crystal	symmetry	functional	result
orthorhombic mercury(II) sulfide	Cmcm	r2SCAN+rVV10	density of states within about 0.2 eV of the Fermi energy 0.311 states/eV per atom; average Fermi velocity 6.773 10⁵ m/s
hexagonal TaTiN2	P-6	LAK	density of states within about 0.4 eV of the Fermi energy 0.327 states/eV per atom